Simulation summary

O(2×1)/Mo(110) with threefold-hollow adsorption at θ_O = 0.5, C atom (in C3H7O; bonded to H, O and 2 C) of reacted Ti(OiPr)4 (split into C9H21O3Ti (on Mo and O) and C3H7O (on Mo)), coverage 0.55 per nm² by r2SCAN+rVV10 (remark: other products may be lower) → C-H bond distance 1.09 Å, C-O bond distance 1.47 Å, shortest C–C bond length 1.50 Å, maximum bond distance r_max(C–C) 1.51 Å, vertical position with respect to the top non-H surface atom prior to adsorption 1.7 Å
α-cristobalite SiO2(101) bearing 4.9 Si-H bonds per nm², C atom (in C2H5O2; bonded to 3 H and C) of reacted acetic acid (turned into C2H5O2 (with H from the slab, on Si)), coverage 0.61 per nm² by r2SCAN+rVV10 (remark: other products may be lower) → C-H bond distance 1.09 Å, bonded C–C distance 1.51 Å, vertical position with respect to the top non-H surface atom prior to adsorption 2.9 Å
bare Ta(110) slab, C atom (in C5H5; bonded to H and 2 C, and to 2 Ta of the surface; one of 4 alike) of the adsorbed product of the step RuCp2 → Ru(C5H5)* + C5H5*, coverage 0.81 per nm² by r2SCAN+rVV10 (remark: the product may have lower forms) → C-H bond distance 1.09 Å, shortest C–C bond length 1.52 Å, maximum bond distance r_max(C–C) 1.53 Å, shortest C–Ta bond length to the surface 2.32 Å, longest C–Ta bond length to the surface 2.42 Å, vertical position with respect to the top non-H surface atom prior to adsorption 2.0 Å
a-HfO2 (6.7 OH/nm²), C atom (in CH4AlO; bonded to 3 H and Al) of the adsorbed product of the step O-AlMe2* + H2O → O-AlMe(OH)* + CH4 (earlier: AlMe3 monomer binds at O-H and loses Me as CH4), coverage 0.84 per nm² by r2SCAN+rVV10 (remark: one small patch, and a learned potential made the glass; the product may have lower forms) → C-H bond distance 1.09 Å, C-Al bond distance 1.94 Å, vertical position with respect to the top non-H surface atom prior to adsorption 0.7 Å
clean Si(111)-(2×2) adatom–rest-atom surface, C atom (bonded to 3 H and N; one of 2 alike) of intact adsorbed SiMe3(NMe2), coverage 0.65 per nm² by r2SCAN+rVV10 (remark: the real surface's full reconstruction is left out) → C-H bond distance 1.09 Å, C-N bond distance 1.49 Å, vertical position with respect to the top non-H surface atom prior to adsorption 2.3 Å
bare 4H-SiC(11-20), C atom (bonded to 3 H and C) of intact adsorbed EtOH, coverage 0.93 per nm² by r2SCAN+rVV10 (remark: at best metastable, as a reacted form is lower) → C-H bond distance 1.09 Å, bonded C–C distance 1.50 Å, vertical position with respect to the top non-H surface atom prior to adsorption 3.4 Å
hydroxylated α-Al2O3(0001) (5.1 terminal OH/nm², 5.1 bridging OH/nm²), C atom (bonded to 2 H, O and C) of intact adsorbed EtOH, coverage 0.73 per nm² by r2SCAN+rVV10 (remark: a bond of the surface opens) → C-H bond distance 1.09 Å, C-O bond distance 1.45 Å, bonded C–C distance 1.51 Å, vertical position with respect to the top non-H surface atom prior to adsorption 1.2 Å
NH2/NH-terminated β-Si3N4(0001) with 6.0 NH2 nm⁻² and 6.0 NH nm⁻², C atom (in a molecule with no bond to the surface; bonded to 3 H and C) of intact adsorbed BuOH, coverage 0.67 per nm² by r2SCAN+rVV10 → C-H bond distance 1.09 Å, bonded C–C distance 1.52 Å, vertical position with respect to the top non-H surface atom prior to adsorption 2.6 Å